[r²SCAN on HSE06 geometries] zinc monoxide, (Zn_i + N_O) complex, charge +2, spin 1/2, about C1 symmetry, nucleus: Zn with 4 O at 1.92 to 2.26 Å, 1 N at 2.11 Å and 5 Zn at 2.48 to 2.65 Å, part of the defect, 2.11 Å from the atom with the most spin (remark: the isotropic part lacks core polarization): isotropic ⁶⁷Zn hyperfine coupling a = -18.7 MHz, axial ⁶⁷Zn hyperfine coupling b (A∥ = a + 2b) = -0.96 MHz
[DD-PBE0 on HSE06 geometries] InGaZnO4 (P2/m), Al on Ga's site next to a vacancy of Zn, Ga and Zn ordered in rows, charge -1, spin 1/2, about C1 symmetry, nucleus: Zn with 4 O at 1.97 to 1.99 Å, 1.99 Å from the atom with the most spin (remark: this charge is never the stable one; the isotropic part lacks core polarization): isotropic ⁶⁷Zn hyperfine coupling a = -15.8 MHz, axial ⁶⁷Zn hyperfine coupling b (A∥ = a + 2b) = -1.17 MHz